Calculated properties

Compound & Symmetry & Method & Nearest neighbours (Zr–O) [Å] & Nearest neighbours (Al–Al) [Å] \\
\hline
Zr$_9$Al$_4$O$_3$ (zirconium aluminum oxide) & P6$_3$/mmc & DFT-r2SCAN & 2.24 & 2.70 \\